First-principles data

Within DFT-LDA, cubic MgAl (space group Fd-3m, cubic) is found to have a computed band gap of 0.00 eV. In experiments on MgAl (phase not stated), the band gap is 0 eV (metallic, no gap).

Within DFT (PBEsol), the (1 0 0) surface plane of orthorhombic FeAlF5 (space group Immm, orthorhombic) (slab thickness = 7.2 Å) (remark: doubtful: the gap is so narrow that the bands may be crossed or inverted) is found to have a computed band gap of 0.05 eV.